The etch step (*O)3Si(CH3) + H(g) → (*O)3Si(CH2•) + H2(g) (H• taking H) on hydroxylated α-cristobalite SiO₂(101) (4.9 OH/nm², single silanols) (cell area 1.63 nm²) was studied in r²SCAN+rVV10, where its top of the slab's occupied states relative to vacuum at the end of the step, with any evolved gas removed equals -6.42 eV, its E_LUMO − E_vac of the slab (after the step, any gaseous product desorbed) equals -3.19 eV and its change in outward dipole moment per cell after the reaction step and removal of any gaseous product, relative to the surface before the step equals 0.00 e Å.
Within r²SCAN+rVV10, the etch step (*Si)SiH3 → *SiH + SiH2(g) (SiH2 leaving; once the site has reacted with 2 H2) on (2×1) Si(100) with one hydrogen atom chemisorbed on each atom of the surface dimers (cell area 1.18 nm²) (remark: its k-points omit Γ, so the gap may be too wide; may include the relief of strain in an etched pit) is found to have a top of the slab's occupied states relative to vacuum at the end of the step, with any evolved gas removed of -5.28 eV and an E_LUMO − E_vac of the slab (after the step, any gaseous product desorbed) of -3.44 eV.